Calculated properties

crystal	space group	case	theory	maximum atom-resolved spin moment [Bohr magnetons]
Y6ZnGeN8	P-42m	neutral Y self-interstitial, 32 atoms per supercell	DFT-PBEsol	0.053
MnPtSe4	P2/m	-	DFT-r2SCAN	3.473
elpasolite Cs2KCuF6	-	-	DFT-PBEsol	1.121
RhMnSe4	P2/m	sheet, 1-layer	DFT-HSE06	3.602